{"formula": "Mn₂Ni₃Pd₂Pt", "sg": "Pmm2, #25", "xc": "PBEsol", "density [g/cm³]": 11.40, "mean distance to the nearest neighbour [Å]": 2.562, "lattice constant a [Å]": 3.652, "lattice constant b [Å]": 3.724, "lattice constant c [Å]": 7.428, "mean distance from the Mn site to its 12 nearest neighbours [Å]": 2.615}
{"formula": "S₃SeZr₂", "sg": "P3m1, #156", "xc": "HSE06@PBE", "computed band gap [eV]": 1.38}
{"formula": "AlB₂GaP₄", "sg": "P-42m, #111", "xc": "PBEsol", "energy of formation [eV per atom]": -0.22}
{"formula": "Ga₃InSe₂Te₂", "sg": "P3m1, #156", "xc": "PBE+D3(BJ)", "remark": "doubtful: the gap is so narrow that the bands may be inverted", "mean electron mass [electron masses]": 0.07}
{"formula": "Br₃I₃Ti₂", "sg": "Pm, #6", "xc": "PBE+D3(BJ)", "remark": "doubtful", "density of states within about 0.2 eV of the Fermi level [states/eV per atom]": 0.629, "spin polarisation near the Fermi level [%]": 48.42}
{"formula": "Mn₃NRh", "sg": "Pm-3m, #221", "case": "+2.4% (001) biaxial strain", "xc": "SevenNet-0 (machine-learned potential)", "volume [Å³ per atom]": 12.1}
{"formula": "Ba₂NiSe₆W", "sg": "Fm-3m, #225", "xc": "r²SCAN", "density of states within about 0.2 eV of the Fermi level [states/eV per atom]": 0.601}
{"formula": "GaInO₃", "sg": "Cm, #8", "case": "ε_[001] = +3%, uniaxial", "xc": "PBEsol", "longest distance from Ga to its first shell of neighbours [Å]": 2.104, "mean transverse strain [%]": -1.259}
{"formula": "Cu₇MgS₆Se₂", "sg": "P3m1, #156", "xc": "PBEsol", "volume [Å³ per atom]": 18.2}
{"formula": "Ba₂InNbO₆", "sg": "P4/mmm, #123", "case": "under biaxial strain of +3% in the (001) plane, other dimensions fixed", "xc": "SevenNet-l3i5 (machine-learned potential)", "lowest optical phonon at the zone centre (negative if imaginary) [cm⁻¹]": -313.0}
{"formula": "SSeSn", "case": "atomically thin sheet", "xc": "PBEsol", "mean distance to the nearest neighbour [Å]": 2.656, "height between the outermost atoms [Å]": 3.438, "lattice constant a [Å]": 3.646, "lattice constant b [Å]": 6.313, "mean distance from the Sn site to its 6 nearest neighbours [Å]": 2.679}
{"formula": "Ba3Ga3Si2VO14", "sg": "P321", "xc": "SevenNet-0 (machine-learned potential)", "volume [Å³ per atom]": 14.3}